DFT results

According to r²SCAN, KNaPH [P3m1] has an E_form of -0.42 eV per atom. At the OFR2 level, PdAu7 [Fm-3m, no. 225] shows an E_form of -0.04 eV per atom. According to vdW-DF-cx, Mg5Rh6Sn [Cmmm, no. 65] (remark: doubtful: it includes the strain energy of another functional's geometry) has an E_form of -0.51 eV per atom. At the HSE level, Sc6Sn2N [Fm-3m, no. 225] (remark: doubtful: it includes the strain energy of another functional's geometry) shows an E_form of -0.88 eV per atom. According to BEEF-vdW, K4In4As3P [P1, no. 1] (remark: doubtful: it includes the strain energy of another functional's geometry) has an E_form of -0.40 eV per atom. According to rev-vdW-DF2, Ti6Ta2Mo [P-3, no. 147] (remark: doubtful: it includes the strain energy of another functional's geometry) has an E_form of 0.02 eV per atom. At the DFT-LDA level, La3Zn2 [I4/mmm, no. 139] (remark: doubtful: it includes the strain energy of another functional's geometry) shows an E_form of -0.21 eV per atom. At the GGA-PBEsol level, Zr3Zn3N [Fd-3m] shows an E_form of -0.84 eV per atom. According to GGA-PBEsol, Co5Se8 [F-43m, no. 216] has an E_form of -0.34 eV per atom. According to r²SCAN, Hf4ZnAlN2 [P-6m2, no. 187] has an E_form of -1.11 eV per atom. According to revTPSS, Mg4TeSeS10 [P-1] (remark: doubtful: it includes the strain energy of another functional's geometry) has an E_form of -0.56 eV per atom. According to SevenNet-l3i5+D3(BJ) (machine-learned potential), Ba5Au2O8 [I4/mmm, no. 139] has an E_form of -1.97 eV per atom. According to SOGGA, BeZn2STe2 [P63mc] has an E_form of -0.44 eV per atom. At the GGA-PBEsol level, TbZn3 [Pnma, no. 62] shows an E_form of -0.34 eV per atom. According to GGA-PBEsol, Y5Bi4Se [I4/m] has an E_form of -1.13 eV per atom. At the r²SCAN level, In8NAs7 [R3] shows an E_form of -0.18 eV per atom.